First-principles data

Q: What does r2SCAN+rVV10 give for a nickel adatom on platinum (100)?
A: The shortest adatom–Pt bond length at the saddle point of the hop with the lowest activation energy is 2.36 angstrom, the Δz from the clean surface's topmost atom, at the saddle point of the hop with the lowest activation energy is 1.82 angstrom, the q_Bader(TS), lowest-barrier hop is 0.51 e and the absolute Hirshfeld spin moment of the adatom at the saddle point of the easiest hop is 1.39 Bohr magnetons.